DFT results

crystal  symmetry  system  theory  result
SrAl2SnO6  P4/mmm  -  MACE-MPA-0 (machine-learned potential)  elastic modulus C44 34.93 GPa; Poisson's ratio (Hill) 0.361; longitudinal wave velocity of the polycrystalline aggregate 6.538 km/s; transverse elastic wave velocity in the polycrystal 3.047 km/s; θD^el 461.4 K
2H-InAs  -  -  PET-MAD-S 1.6 (machine-learned potential)  elastic modulus C44 22.56 GPa
Co5Pd  R32  -  EAM (force field)  elastic modulus C44 56.55 GPa; Poisson's ratio (Hill) 0.360; longitudinal wave velocity of the polycrystalline aggregate 5.267 km/s; transverse elastic wave velocity in the polycrystal 2.461 km/s; θD^el 361.9 K
Hg2ZnSTe2  P3m1  in the Cd2ZnSTe2 lattice  MACE-MPA-0+D3(BJ) (machine-learned potential)  elastic modulus C44 7.22 GPa; Poisson's ratio (Hill) 0.412; longitudinal wave velocity of the polycrystalline aggregate 2.746 km/s; transverse elastic wave velocity in the polycrystal 1.063 km/s; θD^el 115.8 K